Calculated properties

According to MN12-L, 1T-PtSe2 (+1% uniaxial strain along [11-20]) has a density of electronic states g(E) within roughly 0.2 eV on either side of the Fermi level of 0.077 states/eV per atom. According to r2SCAN, Y2Ir6B (Fm-3m, no. 225) (+2% biaxial strain in the (001) plane) has a calculated E_g of 0.00 eV. According to PBEsol, Cr5Fe3 (Cmmm, no. 65) (remark: doubtful) has a mean atomic volume of 10.9 Å³/atom. According to PBEsol, HgZn6Se7 (R3m) has a mean atomic volume of 23.3 Å³/atom. According to B3LYP, CsPbI3 (Cmcm, no. 63) (+1.6% biaxial strain in the (001) plane) has a photon energy at which the absorption coefficient reaches 10 μm⁻¹ of 3.746 eV, a 589 nm reflectivity of 13.93 %, a 589 nm refractive index of 2.191, a 589 nm extinction coefficient of 0.000, a 193 nm refractive index of 1.062 and a 193 nm extinction coefficient of 0.909. When unstrained CsPbI3 (phase not stated) is measured, the refractive index is 2.46 (at 435 nm). At the r2SCAN level, TaMoRh2 (P4/mmm, no. 123) (at 5 GPa) shows an a of 2.773 Å, a unit-cell parameter c of 23.14 Å, a mass density of 13.52 g/cm^3, a mean distance to the closest neighbouring atom of 2.737 Å, a shortest Ta–neighbor distance in the first coordination shell of 2.765 Å and a maximum first-shell bond length around tantalum of 2.790 Å. According to r2SCAN, C6H14AgN4O12 (P-1, no. 2) (remark: doubtful: it includes the strain energy of another functional's geometry) has a formation energy from the elements of -0.81 eV/atom. According to HLE17, Mg2HgZnS4 (R3m, no. 160) has a hole effective mass m_h* harmonically averaged over directions of 0.627 m0. At the PET-MAD-S 1.6 (machine-learned potential) level, AgSn2Sb (P2/m, no. 10) (P2/m order with 67% unlike pairs) shows a relative energy vs. R-3m ordering of 74.61 meV per atom. At the rev-vdW-DF2 level, GeF4 (I-43m, no. 217) (at 3 GPa) shows a photon energy at which the absorption coefficient reaches 10 μm⁻¹ of 5.516 eV, a 589 nm reflectivity of 4.186 %, a 589 nm refractive index of 1.514, a 589 nm extinction coefficient of 0.000, a 193 nm refractive index of 1.698 and a 193 nm extinction coefficient of 0.315. According to PET-OMat-S (machine-learned potential), MnCo7 (Im-3m, no. 229) has a mean atomic volume of 11.3 Å³/atom. At the rVV10 level, C5H8NO3PS (P2_1/c, no. 14) (at 1.5 GPa) (remark: without LO-TO splitting) shows a highest Γ-point phonon frequency of 3140 cm⁻¹. According to r2SCAN+D3(BJ)-ATM+SOC, Xe (P6_3/mmc, no. 194) (at 1.5 GPa) has an electron effective mass m* of 0.34 m0. At the PET-MAD-S 1.6 (machine-learned potential) level, AsBi3Se2Te4 (Imm2) shows a formation energy from the elements of -0.03 eV/atom. At the MS0 level, Pd3In2 (P-3m1) shows a density of electronic states g(E) within roughly 0.2 eV on either side of the Fermi level of 0.455 states/eV per atom. According to PBEsol, rock-salt SnC has a formation energy from the elements of 1.19 eV/atom.